DFT results

Within rVV10, Bi3 Ge1 Sb1 Se7 in P3m1 (remark: without LO-TO splitting) is found to have a highest-frequency Γ mode without LO–TO splitting of 184 cm-1.
Zr3Si3N8 in C2 was studied in MACE-MPA-0 (machine-learned potential) (remark: without LO-TO splitting), where its highest-frequency Γ mode without LO–TO splitting equals 761 cm-1.